Q: What does RPBE//rev-vdW-DF2 give for cleavage of bromine from surface-bound SiH2Br2, with SiH2Br and Br both staying adsorbed, on tetragonal MoSi2(112) terminated by silicon (remark: not checked against measurements)?
A: The ΔE_rxn (species adsorbed separately) is -1.27 eV.

Task: estimate the rev-vdW-DF2 result for the reaction Al(CH3)Cl2* → Al(CH3)Cl* + Cl* on Mo(321) (remark: this method puts whole depositions too far uphill).
Answer: ΔE_rxn (species adsorbed separately) -0.56 eV

Q: What does RPBE//r²SCAN+rVV10 give for the reaction Sn (adatom) + Si (top layer) → Sn (top layer) + Si (adatom) (an adatom's exchange into the top layer) on clean Si(001)-(2×1) under +3.0% biaxial strain (surface cell area 2.51 nm²) (remark: not checked against measurements)?
A: The reaction energy (ΔE_rxn) is 0.28 eV.

Task: estimate the r²SCAN+rVV10//rev-vdW-DF2 result for H atom transfer from adsorbed CH2CHC to the Al-terminated Al3Ti(110) surface, leaving CHCHC* (remark: not checked against measurements).
Answer: ΔE_rxn (species adsorbed separately) 0.17 eV

Q: What does HSE06-D3(BJ)//r²SCAN+rVV10 give for the reaction benzaldehyde → benzaldehyde* (bound by its C and its O) on amorphous HfO2 with 6.7 OH per 100 Å² of surface (1.19 nm² surface unit cell) (remark: not checked against measurements; one patch of a glass that a learned potential made)?
A: The ΔE, separated reactants → adsorbed products is -1.02 eV.

Task: estimate the HSE06-D3(BJ)//r²SCAN+rVV10 result for the reaction Cl* + Si2H6 → H* + SiH2(SiH3)Cl on Si(100)-(2×1), with one Cl on each dimer atom (1.18 nm² cell) (remark: not checked against measurements).
Answer: ΔE, separated reactants → adsorbed products -0.10 eV, net reaction energy with reactants and products at infinite separation 0.04 eV and energy required to desorb the gaseous product 0.14 eV

Q: What does RPBE//rev-vdW-DF2 give for the loss of one H atom from adsorbed CHCHCHCC to the Ru(10-11) surface, leaving CCHCHCC* and H* (remark: not checked against measurements)?
A: The ΔE_rxn (species adsorbed separately) is -0.36 eV.

Task: estimate the rev-vdW-DF2//r²SCAN+rVV10 result for the reaction O-H* + HfCp(NMe2)3 → O-Hf(C5H5)(NMe2)2* + HNMe2 (HfCp(NMe2)3 = (cyclopentadienyl)tris(dimethylamido)hafnium) on amorphous SiO2 with 4.1 OH per nm² (1.45 nm² cell) (remark: not checked against measurements; one patch of a glass that a learned potential made; the slab has a lower form).
Answer: ΔE, separated reactants → adsorbed products -1.79 eV, net reaction energy with reactants and products at infinite separation -1.66 eV and energy required to desorb the gaseous product 0.13 eV

Q: What does r²SCAN+rVV10//rev-vdW-DF2 give for dissociation of adsorbed O2 into 2 adsorbed O atoms on Ir(111) at an O precoverage of 9.7 nm⁻² (1.03 nm² surface supercell) (remark: not checked against measurements; the layer rearranges into a higher form than its reference, and a lower one may exist; the search may have missed a lower arrangement of the layer)?
A: The ΔE_rxn (species adsorbed separately) is -1.45 eV.

Q: What does HSE06-D3(BJ)//r²SCAN+rVV10 give for the reaction N-H* + SiPh(OMe)3 → N-SiPh(OMe)2* + MeOH (SiPh(OMe)3 = trimethoxy(phenyl)silane) on amorphous Si3N4 with 4.3 NH2 and 4.3 NH per nm² (1.16 nm² cell) (remark: not checked against measurements; its edge-sharing tetrahedra may be unusually reactive; one patch of a glass that a learned potential made; the slab has a lower form)?
A: The ΔE, separated reactants → adsorbed products is -0.81 eV, the net reaction energy with reactants and products at infinite separation is -0.62 eV and the energy required to desorb the gaseous product is 0.19 eV.

Q: What does r²SCAN+rVV10//rev-vdW-DF2 give for the reaction Mo(N(CH3)2)N* + H* → MoN* + HN(CH3)2* on Mo/N-terminated β-Mo2N(001) (remark: this method puts whole depositions too far uphill)?
A: The ΔE_rxn (species adsorbed separately) is 0.92 eV.

Q: What does optB88-vdW//rev-vdW-DF2 give for C2H6* dissociation to 2 CH3* on the Al/Rh termination of RhAl(110) (remark: not checked against measurements)?
A: The ΔE_rxn (species adsorbed separately) is 0.74 eV.

Q: What does r²SCAN+rVV10//rev-vdW-DF2 give for the decomposition AlHBr* → AlBr* + H* over Al-terminated γ-TiAl(110) (remark: this method puts whole depositions too far uphill; the slab's lower magnetic state isn't used)?
A: The ΔE_rxn (species adsorbed separately) is -0.55 eV.

Q: What does r²SCAN+rVV10//rev-vdW-DF2 give for the reaction cyclo[C(CH3)CH2CH2CHCH]* → MeCpH* + H* on Rh(211) (MeCpH: 1-methylcyclopentadiene) (remark: not checked against measurements; the slab's lower magnetic state isn't used)?
A: The ΔE_rxn (species adsorbed separately) is -0.54 eV.

Q: What does rev-vdW-DF2//r²SCAN+rVV10 give for the reaction MoOF4 → MoOF3* + F* at a full inhibitor layer of (dimethylamino)trimethylsilane (bound by SiMe3(NMe2) + H* → SiC3H9* + C2H7N; 2.7 per nm²), less one molecule per cell, on amorphous Al2O3 with 7.2 OH per nm² (1.11 nm² cell) (remark: not checked against measurements; one patch of a glass that a learned potential made; the slab has a lower form)?
A: The ΔE, separated reactants → adsorbed products is -0.73 eV.

Task: estimate the r²SCAN+rVV10//rev-vdW-DF2 result for H atom transfer from adsorbed SiHF2 to the Si-terminated NbSi2(10-12) surface, leaving SiF2* (remark: not checked against measurements).
Answer: ΔE_rxn (species adsorbed separately) -0.22 eV

Task: estimate the RPBE//rev-vdW-DF2 result for the reaction of adsorbed AlI with adsorbed H to form adsorbed Al and adsorbed HI on Cu(111) (remark: this method puts whole depositions too far uphill).
Answer: ΔE_rxn (species adsorbed separately) 2.14 eV

Task: estimate the r²SCAN+rVV10//rev-vdW-DF2 result for *Al(C2H5)2I → *Al(C2H5)2 + *I on the Al/Sc-terminated Al3Sc(111) facet (remark: this method puts whole depositions too far uphill; an adsorbate has partly split).
Answer: ΔE_rxn (species adsorbed separately) -0.08 eV

Task: estimate the optB88-vdW//r²SCAN+rVV10 result for the reaction Si2Cl6 → Si(SiCl3)Cl2* + Cl* at a full inhibitor layer of aniline (bound by aniline → C6H6N* + ½ H2; 2.0 per nm²), less one molecule per cell, on bare (110) face of tungsten (1.48 nm² surface unit cell) (remark: not checked against measurements; other bonds change too).
Answer: ΔE, separated reactants → adsorbed products -3.97 eV

Task: estimate the r²SCAN+rVV10 result for the etch step CH3F(g) → CH3 (on 1 Si) + F (on 1 Si) (CH3F breaking its C-F bond) on bare 4H-SiC(11-20) (surface unit cell of 1.07 nm²) (remark: not checked against measurements; its electronic state is in doubt).
Answer: E(product) − E(separated reactants) -3.32 eV

Q: What does optB88-vdW//rev-vdW-DF2 give for SiF3I(ads) → SiF2I(ads) + F(ads) on C54-TiSi2(131) (Si/Ti termination, a < b < c) (remark: not checked against measurements)?
A: The ΔE_rxn (species adsorbed separately) is -1.89 eV.

Q: What does optB88-vdW//rev-vdW-DF2 give for I atom transfer from adsorbed TaI5 to the Si-terminated TaSi2(10-12) surface, leaving TaI4* (remark: this method puts whole depositions too far uphill; the surface itself rearranges)?
A: The ΔE_rxn (species adsorbed separately) is -1.29 eV.

Q: What does HSE06-D3(BJ)//r²SCAN+rVV10 give for the etch step XeF2(g) → 2 F (each on 1 Ge) + Xe (near the surface, with no covalent bond to it) (XeF2 breaking its Xe-F bond) on bare Ge(100), with buckled dimers (p(2×2)) (1.28 nm² cell) (remark: not checked against measurements)?
A: The E(product) − E(separated reactants) is -6.10 eV.

Q: What does r²SCAN+rVV10 give for the reaction N-H* + PH3 → N-PH2* + H2 on a-Si2N2O surface with 1.7 NH2 nm⁻², 3.4 OH nm⁻² and 3.4 NH nm⁻² (1.18 nm² surface unit cell) (remark: not checked against measurements; its edge-sharing tetrahedra may be unusually reactive; one patch of a glass that a learned potential made; the slab has a lower form)?
A: The ΔE, separated reactants → adsorbed products is 0.23 eV, the net reaction energy with reactants and products at infinite separation is 0.30 eV and the energy required to desorb the gaseous product is 0.07 eV.